DFT results

When an O atom (bonded to 4 In; 3.17 Å from the defect) at interstitial H (charge +1; as a hydroxyl; nearest metals In at 2.6 Å, In at 2.7 Å, In at 2.7 Å, In at 3.0 Å and In at 3.1 Å) in amorphous In-Ga-Zn-O (In:Ga:Zn = 4:1:1) is calculated with DFT (r2SCAN) (remark: such values missed their lab check; a learned potential made the glass), the ¹⁷O QCC (C_Q) is 3.28 MHz and the electric field gradient asymmetry parameter is 0.22.
We ran LAK on r2SCAN geometries on an O atom (bonded to 3 In and 1 Zn; 2.93 Å from the defect) at interstitial H (charge +1; as a hydroxyl; nearest metals In at 2.4 Å, In at 2.6 Å, Zn at 2.8 Å, In at 2.8 Å and In at 2.8 Å) in amorphous In-Zn oxide (In:Zn = 5:1) (remark: such values missed their lab check; a learned potential made the glass) and found that its ¹⁷O QCC (C_Q) is -1.33 MHz.
When an O atom (of a hydroxyl; neighbours Zn at 2.10 Å (which has 4 O), In at 2.24 Å (6 O), In at 2.30 Å (6 O); H at 0.984 Å; 0.98 Å from the defect) at interstitial H (charge +1; as a hydroxyl; nearest metals Zn at 2.4 Å, Zn at 2.4 Å, In at 2.5 Å, In at 2.6 Å and In at 2.7 Å) in amorphous In-Ga-Zn oxide (In:Ga:Zn = 2:1:3) is calculated with LAK on r2SCAN geometries (remark: such values missed their lab check; a learned potential made the glass), the ¹⁷O QCC (C_Q) is -5.86 MHz and the electric field gradient asymmetry parameter is 0.49.
We ran r2SCAN with semicore states on an O atom (bonded to 1 In and 3 Zn at 1.97 to 2.10 Å) in amorphous In-Zn oxide (In:Zn = 1:5) (defect-free, quenched sample 6) (remark: such values missed their lab check; a learned potential made the glass) and found that its ¹⁷O QCC (C_Q) is 2.57 MHz.
We ran LAK on r2SCAN geometries on an O atom (bonded to 2 In and 1 Ga at 1.84 to 2.20 Å) in amorphous In-Ga-Zn oxide (In:Ga:Zn = 2:3:1) (defect-free, quenched sample 4) (remark: such values missed their lab check; a learned potential made the glass) and found that its ¹⁷O QCC (C_Q) is 3.70 MHz.
We ran LAK on r2SCAN geometries on an O atom (bonded to 2 Ga and 2 Zn at 1.88 to 2.06 Å) in amorphous gallium-zinc oxide (1:1 Ga:Zn) (defect-free quenched configuration #3) (remark: such values missed their lab check; a learned potential made the glass; the sign means little, as η is near 1) and found that its ¹⁷O QCC (C_Q) is 3.04 MHz.
We ran DFT (r2SCAN) on an O atom (bonded to 2 Ga and 2 Zn; 2.83 Å from the defect) at interstitial H (charge +1; as a hydroxyl; nearest metals Ga at 2.2 Å, Ga at 2.4 Å, Zn at 2.5 Å, Zn at 2.7 Å and Zn at 2.9 Å) in amorphous Ga-Zn oxide (Ga:Zn = 1:2) (remark: such values missed their lab check; a learned potential made the glass) and found that its ¹⁷O QCC (C_Q) is 2.24 MHz and its electric field gradient asymmetry parameter is 0.63.
When an O atom (bonded to 3 Ga at 1.85 to 1.95 Å) (the higher in coupling of 2 such) in amorphous gallium-zinc oxide (5:1 Ga:Zn) (defect-free quenched configuration #8) is calculated with LAK on r2SCAN geometries (remark: such values missed their lab check; a learned potential made the glass), the ¹⁷O QCC (C_Q) is 5.14 MHz.
We ran HSE06 on r2SCAN geometries on an O atom (bonded to 2 Ga and 1 Zn; 2.99 Å from the defect) at an O vacancy with one H 3.6 Å away (charge -1; as H on metal; the missing O was bonded to 2 Ga and 1 Zn; the metals nearest to the vacant site are Ga at 1.5 Å, Ga at 1.6 Å, Zn at 2.1 Å, Ga at 3.2 Å and Ga at 3.2 Å) in amorphous gallium-zinc oxide (2:1 Ga:Zn) (remark: such values missed their lab check; a learned potential made the glass; metals trap two of the electrons; includes a lasting rearrangement of the glass) and found that its ¹⁷O QCC (C_Q) is 4.95 MHz.
When an O atom (bonded to 1 In, 1 Ga and 1 Zn; 3.05 Å from the defect) at an O vacancy holding one H (charge +1; as H on metal; the missing O was bonded to 1 Ga and 3 Zn; nearest metals Zn at 1.8 Å, Zn at 1.8 Å, Zn at 2.2 Å, Ga at 2.7 Å and Zn at 3.3 Å) in amorphous In-Ga-Zn oxide (In:Ga:Zn = 1:1:2) is calculated with LAK on r2SCAN geometries (remark: such values missed their lab check; a learned potential made the glass), the ¹⁷O QCC (C_Q) is 3.68 MHz.
When an O atom (bonded to 1 In and 2 Ga; 3.97 Å from the defect) at interstitial H (charge -1; as H on metal; nearest metals Ga at 1.7 Å, In at 1.8 Å, Ga at 2.3 Å, In at 2.8 Å and Ga at 3.6 Å) in amorphous indium-gallium oxide (1:5 In:Ga) is calculated with HSE06 on r2SCAN geometries (remark: such values missed their lab check; a learned potential made the glass; usually not the lowest form at this charge), the ¹⁷O QCC (C_Q) is 6.01 MHz.
When an O atom (bonded to 3 In at 2.07 to 2.16 Å) in non-crystalline In2O3 (defect-free quenched configuration #7) is calculated with r2SCAN with semicore states (remark: such values missed their lab check; a learned potential made the glass), the ¹⁷O QCC (C_Q) is 5.06 MHz.
We ran DFT (r2SCAN) on an O atom (of a hydroxyl; neighbours Ga at 1.90 Å (which has 5 O), In at 2.19 Å (5 O); H at 0.981 Å; 0.98 Å from the defect) at interstitial H (charge -1; as a hydroxyl; nearest metals Ga at 2.3 Å, Ga at 2.4 Å, In at 2.6 Å, In at 2.8 Å and Ga at 3.0 Å) in amorphous indium-gallium oxide (2:1 In:Ga) (remark: such values missed their lab check; a learned potential made the glass; it may ionize in a larger cell; metals trap two of the electrons, and in HSE06 such forms are almost never as stable as charge +1; includes a lasting rearrangement of the glass) and found that its ¹⁷O QCC (C_Q) is -5.46 MHz and its electric field gradient asymmetry parameter is 0.79.
We ran HSE06 on r2SCAN geometries on an O atom (bonded to 1 Ga and 2 Zn; to 1 Ga and 3 Zn without the defect; 3.53 Å from the defect) at an O vacancy (charge 0; the missing O was bonded to 4 Zn; nearest metals Zn at 1.5 Å, Zn at 1.7 Å, Zn at 2.4 Å, Zn at 2.9 Å and Zn at 3.0 Å) in amorphous Ga-Zn oxide (Ga:Zn = 1:5) (remark: such values missed their lab check; a learned potential made the glass; includes a lasting rearrangement of the glass) and found that its ¹⁷O QCC (C_Q) is 4.83 MHz.
When an O atom (bonded to 2 In and 1 Ga at 1.91 to 2.17 Å) in amorphous In-Ga-Zn-O (In:Ga:Zn = 3:2:1) (defect-free quenched configuration #5) is calculated with LAK on r2SCAN geometries (remark: such values missed their lab check; a learned potential made the glass), the ¹⁷O QCC (C_Q) is 2.00 MHz.
When an O atom (bonded to 3 Zn; 3.95 Å from the defect) at interstitial H (charge +1; as a hydroxyl; nearest metals Zn at 2.2 Å, Zn at 2.3 Å, Zn at 2.5 Å, Zn at 2.7 Å and Zn at 2.7 Å) in amorphous indium-zinc oxide (1:3 In:Zn) is calculated with DFT (r2SCAN) (remark: such values missed their lab check; a learned potential made the glass), the ¹⁷O QCC (C_Q) is 3.44 MHz and the electric field gradient asymmetry parameter is 0.82.
When an O atom (bonded to 1 In and 2 Ga at 1.85 to 2.04 Å) in amorphous In-Ga-Zn oxide (In:Ga:Zn = 1:4:1) (defect-free, quenched sample 7) is calculated with r2SCAN with semicore states (remark: such values missed their lab check; a learned potential made the glass), the ¹⁷O QCC (C_Q) is 5.52 MHz.
When an O atom (bonded to 1 In, 2 Ga and 1 Zn; 3.84 Å from the defect) at an O vacancy (charge +2; the missing O was bonded to 1 In and 2 Zn; nearest metals Zn at 2.0 Å, In at 2.0 Å, Zn at 2.1 Å, Ga at 3.5 Å and In at 3.7 Å) in amorphous In-Ga-Zn-O (In:Ga:Zn = 1:2:1) is calculated with LAK on r2SCAN geometries (remark: such values missed their lab check; a learned potential made the glass; includes a lasting rearrangement of the glass), the ¹⁷O QCC (C_Q) is -2.51 MHz.
We ran LAK on r2SCAN geometries on an O atom (bonded to 3 In and 1 Ga at 2.04 to 2.27 Å) in amorphous indium-gallium oxide (3:1 In:Ga) (defect-free quenched configuration #5) (remark: such values missed their lab check; a learned potential made the glass; the sign means little, as η is near 1) and found that its ¹⁷O QCC (C_Q) is 2.00 MHz.
We ran r2SCAN with semicore states on an O atom (bonded to 1 In and 3 Zn at 1.94 to 2.20 Å) in amorphous indium-zinc oxide (2:1 In:Zn) (defect-free quenched configuration #7) (remark: such values missed their lab check; a learned potential made the glass) and found that its ¹⁷O QCC (C_Q) is 3.73 MHz.
We ran HSE06 on r2SCAN geometries on an O atom (bonded to 2 In and 1 Ga; 3.10 Å from the defect) at an O vacancy (charge +2; the missing O was bonded to 3 Ga; nearest metals Ga at 2.0 Å, Ga at 2.2 Å, Ga at 2.3 Å, Ga at 3.2 Å and In at 3.5 Å) in amorphous In-Ga oxide (In:Ga = 1:1) (remark: such values missed their lab check; a learned potential made the glass) and found that its ¹⁷O QCC (C_Q) is 6.72 MHz.
We ran HSE06 on r2SCAN geometries on an O atom (bonded to 2 Ga and 1 Zn; 2.75 Å from the defect) at interstitial H (charge +1; as a hydroxyl; nearest metals Ga at 2.4 Å, Ga at 2.5 Å, Zn at 2.8 Å, In at 3.4 Å and Zn at 3.5 Å) in amorphous In-Ga-Zn-O (In:Ga:Zn = 1:3:6) (remark: such values missed their lab check; a learned potential made the glass) and found that its ¹⁷O QCC (C_Q) is 5.30 MHz.
When an O atom (bonded to 3 In at 2.08 to 2.16 Å) in amorphous In-Zn oxide (In:Zn = 1:2) (defect-free, quenched sample 5) is calculated with LAK on r2SCAN geometries (remark: such values missed their lab check; a learned potential made the glass), the ¹⁷O QCC (C_Q) is 4.54 MHz.
We ran LAK on r2SCAN geometries on an O atom (bonded to 2 In and 2 Ga; 2.89 Å from the defect) at interstitial H (charge +1; as a hydroxyl; nearest metals Ga at 2.3 Å, In at 2.4 Å, In at 2.6 Å, Ga at 2.7 Å and In at 2.9 Å) in amorphous In-Ga oxide (In:Ga = 1:2) (remark: such values missed their lab check; a learned potential made the glass) and found that its ¹⁷O QCC (C_Q) is 2.12 MHz.
When an O atom (bonded to 1 In, 1 Ga and 1 Zn; 3.48 Å from the defect) at an O vacancy with one H 4.0 Å away (charge -1; as H on metal; the missing O was bonded to 2 In and 1 Ga; the metals nearest to the vacant site are Zn at 1.7 Å, In at 2.0 Å, In at 2.5 Å, Zn at 3.0 Å and Ga at 3.5 Å) in a-InGaZnO4 (cooling rate 270 K/ps) is calculated with LAK on r2SCAN geometries (remark: such values missed their lab check; a learned potential made the glass; it may ionize in a larger cell; metals trap two of the electrons, and in HSE06 such forms are almost never as stable as charge +1; the sign means little, as η is near 1), the ¹⁷O QCC (C_Q) is 3.59 MHz.